DFT results

rev-vdW-DF2 run on F adsorbed on Al/Sc-terminated Al₃Sc(111), most favorable site of the most weakly adsorbed atom at a surface coverage of 10.3 F atoms per nm² (9 per supercell), the rest left on the surface (remark: metastable, as a structure with a displaced host atom lies lower) finished: height of F relative to the top atomic plane of the clean surface = 0.65 Å, F–Al NN distance = 1.92 Å, distance between F and its nearest F neighbour in the adsorbed layer = 2.53 Å, AIM atomic charge q_F = -0.96 e
scalar-relativistic PBE0 run on Al + Pd system (two neutral atoms in free space), pair energy minus the sum of the isolated-atom energies, lowest state found (remark: not checked against measurements) finished: interaction energy at a separation of 1.1 Å = 59.33 eV, interaction energy at a separation of 1.2 Å = 35.99 eV, interaction energy at a separation of 1.3 Å = 21.51 eV, interaction energy at a separation of 1.4 Å = 12.42 eV, interaction energy at a separation of 1.5 Å = 6.634 eV, interaction energy at a separation of 1.6 Å = 2.921 eV
PW6B95-D3(BJ)//ωB97X-D3(BJ) run on ligand-exchange intermediate for AlH(CH₃)₂(g) + BH₃(g) → AlH₂(CH₃)(g) + BH₂CH₃(g), singlet, with both the reactant and the product bonds (remark: not checked against measurements) finished: ΔH_298 with respect to the isolated reactants = -142.3 kJ/mol
PBEsol run on tetragonal (P42/nmc) HfO2 with Ti on 6.25% of the cation sites, clamped to the polar phase's (111) plane at 0% biaxial strain, in its own lowest orientation, one quasi-random Hf30Ti2O64 cell (remark: not checked against measurements; the tetragonal cell is distorted, and is tetragonal only on average) finished: mean optical dielectric constant = 5.22
rev-vdW-DF2 run on reaction CH4* → CH3* + H* on Al/Ni-terminated NiAl(110) precovered with 5.3 CH3 per nm², simulation cell of 0.94 nm² in the surface plane (remark: this method missed its lab check on clean surfaces' barriers) finished: forward activation barrier from the adsorbed reactant = 1.45 eV, Ea,rev (from separately adsorbed products) = 0.91 eV, saddle-point energy with respect to the gaseous reactant = 1.29 eV, TS energy shift, covered minus clean surface, gas-referenced = 0.04 eV
r²SCAN+rVV10 run on wurtzite Al0.75Sc0.25N with Ga on 16.7% of the cation sites, (0001) film at -2% biaxial strain, one quasi-random Al28Sc12Ga8N48 cell finished: effective coordination number of Al = 4.0, mean bond distance of Al to its bonded neighbours = 1.885 Å, effective coordination number of Ga = 4.0, mean bond distance of Ga to its bonded neighbours = 1.942 Å, effective coordination number of Sc = 4.0, mean bond distance of Sc to its bonded neighbours = 2.055 Å
HSE06-D3(BJ)//r²SCAN+rVV10 run on (101̄4) MgCl₂ surface, reaction MgI2* → Mg vacancy + MgI2(g) at a top Mg atom (originally bonded to 5 Cl), lateral cell area of 1.56 nm² (remark: not checked against measurements) finished: desorption energy of the etching product = 3.30 eV
r²SCAN-D4//ωB97X-D3(BJ) run on gas-phase ion-pair formation e⁻ + i-C3F7 → C3F6⁺ + F⁻ + e⁻, parent molecule: heptafluoroisopropyl radical (remark: not checked against measurements) finished: 0 K thermochemical limit for the reaction = 9.83 eV
r2SCAN run on amorphous InGaZnO₄ quenched at 270 K/ps, O atom (bonded to 2 In and 1 Ga; to 2 In, 1 Ga and 1 Zn without the defect; 2.37 Å from the defect) at interstitial H (charge -1; as H on metal; nearest metals Zn at 1.6 Å, In at 1.8 Å, Ga at 2.5 Å, Zn at 3.0 Å and In at 3.2 Å) (remark: not checked against measurements; a learned potential made the glass; usually not the lowest form at this charge; without the cell's charged background, about 0.2 eV higher per unit of positive charge; with the core hole its sign may differ) finished: initial-state O 1s core-level binding energy shift relative to the O average in the defect-free film = -0.11 eV, change in the atom's initial-state O 1s binding energy on introducing the defect = -0.47 eV
transition-state theory on CCSD(T)//PBE0-D3(BJ) run on the gas-phase reaction PBr3 + NH3 → PBr2(NH2) + HBr (remark: not checked against measurements; the barrier from the reactants' complex may be much higher) finished: log10 of the pseudo-first-order rate constant in s⁻¹ at 100 Pa of co-reactant and 200 °C = -0.7, log10 of the pseudo-first-order rate constant in s⁻¹ at 100 Pa of co-reactant and 300 °C = -0.1, log10 of the pseudo-first-order rate constant in s⁻¹ at 100 Pa of co-reactant and 400 °C = 0.3
B2GP-PLYP-D3(BJ)//ωB97X-D3(BJ) run on gaseous CF3CH=CF2, name: 1,1,3,3,3-pentafluoropropene finished: ionisation energy (vertical) = 11.21 eV, first adiabatic ionization energy = 10.66 eV, adiabatic electron affinity = 0.03 eV
HSE06-D3//r²SCAN+rVV10 run on H₂O on Si(110) terminated by one H atom per surface Si atom, not dissociated, surface concentration 0.80E14 cm-2 (remark: not checked against measurements) finished: adsorbate binding energy Eb (more negative = stronger binding) = -0.12 eV
harmonic transition-state theory on rev-vdW-DF2 run on SiClI₃* dissociation to SiI₃* and Cl* on C54-phase TiSi₂(131) with mixed Si/Ti termination (indexed with a < b < c) (remark: this method missed its lab check on barriers; it probably has a faster way to split; only an estimate, as no saddle converged; a reactant or product has no intact minimum) finished: log10 of the reverse reaction rate per site in s⁻¹ at unit coverages and 300 °C = -1.4
r2SCAN run on 3C-SiC, K_C center finished: Q_Bader(K), q = +4 = 0.71 e, Q_Bader(K), q = +3 = 0.71 e, Q_Bader(K), q = +2 = 0.71 e, Q_Bader(K), q = 0 = 0.71 e
PBEsol run on tetragonal (P42/nmc) ZrO₂ co-doped with 3.12 at.% Zn and 3.12 at.% Mo (cation basis), fully relaxed, single Zr₃₀ZnMoO₆₄ SQS (remark: not checked against measurements) finished: mean optical dielectric constant = 5.63
PBE0-D3(BJ)//ωB97X-D3(BJ) run on the gas-phase dissociative electron attachment e⁻ + InH(OH) → InH + OH⁻ (remark: not checked against measurements) finished: 0 K thermochemical limit for the reaction = 0.82 eV
harmonic transition-state theory on RPBE//rev-vdW-DF2 run on the reaction Pt(CO)2* → Pt(CO)* + CO* on Si-terminated PtSi(011) (axes b < a < c) finished: log10 of the forward rate constant in s⁻¹ at 200 °C = 4.4, log10 of the forward rate constant in s⁻¹ at 300 °C = 5.7, log10 of the forward rate constant in s⁻¹ at 400 °C = 6.7, log10 of the reverse reaction rate per site in s⁻¹ at unit coverages and 300 °C = 7.3
transition-state theory on rev-vdW-DF2//r²SCAN+rVV10 run on OH-covered Cu₂O(100) (5.6 bridging OH per nm²), a model for native Cu oxide, isopropoxodimethylaluminium adsorbed, lateral cell area 1.43 nm², under 10 Pa of gas (remark: not checked against measurements; includes a rearrangement of the surface) finished: log10(equilibrium coverage) of the molecularly adsorbed species at 250 °C, as a fraction of sites and with reactions neglected = -2.3
r²SCAN+rVV10 run on antipolar orthorhombic (Pbca) ZrO2 with Al on 3.12% of the cation sites, Gd on 3.12% of the cation sites and compensating vacancies on 1.56% of the O sites, stress-free, one quasi-random Zr30AlGdO63 cell finished: effective coordination number of O = 3.4, mean bond distance of O to its bonded neighbours = 2.136 Å
CCSD(T)//ωB97X-D3(BJ) run on BClBr⁺ formation from gas-phase BCl₂Br (e⁻ + BCl₂Br → BClBr⁺ + Cl + 2e⁻) (remark: not checked against measurements) finished: 0 K thermochemical limit for the reaction = 12.24 eV
rev-vdW-DF2 run on SiH3OC(CH3)(CHC(CH3)(O)) adsorbed on Rh(211) (remark: a lower, chelated state may have been missed) finished: ΔZPE of adsorption = -0.03 eV, total net Bader charge summed over the adsorbate atoms = -0.32 e, work-function difference between the surface with and without the adsorbate, one adsorbate per 1.07 nm² = -0.84 eV, upper end of the adsorbate's harmonic vibrational spectrum = 3045 cm^-1
ωB97M-V/SMD//B3LYP-D4 run on aqueous cleavage of the Si-O bond of Si(OSi(OH)3)(OH)2-OSi(OH)3 (a cluster model of SiO2) by F⁻, with 3 extra explicit water molecules and 1 M etchant, via an associative route (remark: this method missed its lab check; the change with temperature is unreliable) finished: activation free energy at 80 °C (largest rise from the reactants or any earlier minimum) = 56.4 kJ/mol, base-10 logarithm of the per-bond Eyring rate in s⁻¹ at 80 °C and an etchant concentration of 1 mol L⁻¹ = 4.5
RPBE on rescaled r²SCAN geometries run on tetragonal NbAs (I4₁md), freestanding 1.77-nm-thick (001)-oriented thin film, 12 atomic layers thick, inequivalent surfaces, Nb-terminated top covered by an ordered hydrogen overlayer at 8.3 atoms nm⁻², T = 300 K, current ∥ the more conductive in-plane ⟨100⟩ axis (remark: not checked against measurements; functionals differ widely on its moments) finished: conductance per unit width in the ballistic limit = 7.78 G₀/nm, Sharvin conductance per unit cross section GSh/A = 0.339 ×10¹⁵ S/m², ballistic conductance per area normalized to the bulk value = 6.33, relative conductivity σ/σ_bulk (constant-τ approximation, same τ for both) = 4.76, ballistic conductance normalized to the clean-film value in the same crystallographic direction = 1.31
r2SCAN run on amorphous Ga-Zn-O with Ga:Zn = 5:1, 102 O atoms, quenched, defect-free, sample ID 1 (remark: not checked against measurements; a learned potential made the glass) finished: site-to-site standard deviation of the initial-state oxygen 1s core-level shift = 0.39 eV, lowest O 1s core-electron binding energy (CEBE) shift from the site average in the initial-state picture = -1.07 eV, max. initial-state O 1s BE shift (vs. the mean of these O atoms) = 0.94 eV
LAK ΔSCF on r²SCAN geometries run on Mo(110)/m-HfO₂(010)/Mo(110) (+5.6 O/nm²), Hf atom (bonded to 6 O at 2.02 to 2.19 Å and 1 Mo at 3.65 Å; 2.0 Å from the defect's centre; 3.1 Å into the monoclinic HfO2(010) from the electrode's outer plane) at an O vacancy (1.9 Å into the monoclinic HfO2(010) from the electrode's outer plane) in a stack (remark: atoms' shifts narrowly missed their lab check; one small model of the interface; the oxide's binding energies are probably too high) finished: Hf 4f binding energy relative to gas-phase HfF₄ (solid referenced to the Fermi level, gas to the vacuum level) = -8.84 eV
PBEsol (partly with r²SCAN force constants) + T-matrix and Boltzmann transport run on zinc-blende GaSb (F-43m), Si on Sb's site, charge -1, no free-carrier scattering, 1e20 defects/cm³, 300 K, relaxation-time approximation (remark: the same calculation in r2SCAN missed its lab check on dopants that give free carriers; the defect's scattering is probably a little low; the host's gap nearly or wholly closes in this functional) finished: cut-off frequency below which phonon modes account for 50% of the lattice heat conduction = 1.1 THz, mean free path below which phonons carry 50% of the heat = 420 nm
PBEsol ΔSCF on r²SCAN+rVV10 geometries run on bare RuAl(110) surface, surface Al atom (bonded to 6 Ru and 4 Al, and to Cl of the adsorbate; level with the adsorbate-free surface's top heavy atom) beside reacted TiCl4 (split into Cl3Ti (on Al and Ru) and Cl (on Al and Ru)), 1.00 nm⁻² coverage (remark: its lab check passed, but had no case like this; its calibration, in a metal, may not carry over; other products may be lower) finished: aluminum 2p3/2 electron binding energy below the Fermi level after calibration against a single experimental peak = 72.44 eV
detailed balance with unit sticking on RPBE//rev-vdW-DF2 run on MoO₂I adsorbed on the Mo(321) surface (remark: the same calculation in rev-vdW-DF2 missed its lab check on binding energies; some starts fell apart, so it may be short-lived) finished: log10 of the desorption rate constant in s⁻¹ at 200 °C = -32.8, log10 of the desorption rate constant in s⁻¹ at 300 °C = -23.8, log10 of the desorption rate constant in s⁻¹ at 400 °C = -17.5
r²SCAN with HSE06 band edges run on bixbyite Dy₂O₃, Moᵢ center (remark: a lower state may be missing; a further charge may be stable) finished: maximum stable charge state, q_max = 6 e, minimum stable charge q_min = 0.00 e
RPBE on rescaled PBEsol geometries run on Co (P63/mmc), free-standing 1.27 nm diameter [2-1-10] nanowire, 30 atoms per repeat (remark: not checked against measurements) finished: energy ΔE above the bulk crystalline phase (T = 0 K) = 0.466 eV/atom, excess energy per unit nominal surface area at 0 K = 2.18 J m-2
r²SCAN-D4//ωB97X-D3(BJ) run on gas-phase dissociation BMe2(NSi2H6) → BMe2 + NSi2H6 (remark: not checked against measurements) finished: 0 K bond dissociation energy = 5.37 eV
PBE0-D3(BJ)//ωB97X-D3(BJ) run on gas-phase dissociative electron attachment e⁻ + CH2=NH → CH2⁻ + NH, parent molecule: methanimine (remark: not checked against measurements) finished: 0 K thermochemical limit for the reaction = 5.99 eV